formula & space group & case & functional & remark & Fermi contact term of the ¹¹⁹Sn hyperfine interaction [MHz] & A$_{dip}$(¹¹⁹Sn) (A∥ = A$_{iso}$ + 2A_dip) [MHz] \\
\hline
rutile tin dioxide & P4$_2$/mnm & Sn-site Ca (Ca$_{Sn}$), charge 0, spin 1, about C2v symmetry, nucleus: Sn with 6 O at 1.99 to 2.08 Å, 4.78 Å from the atom with the most spin, mean of 2 alike & DD-PBE0 on HSE06 geometries & the isotropic part lacks core polarization & 6.32 & 0.10 \\